Calculated properties

GGA-PBEsol run on BaSr3SbBr5 in Imm2, -0.8% biaxial strain in the (010) plane (remark: doubtful) finished: orientationally averaged electronic relative permittivity ε_r,∞ = 4.459, n_avg (long-wavelength limit, mean over directions) = 2.112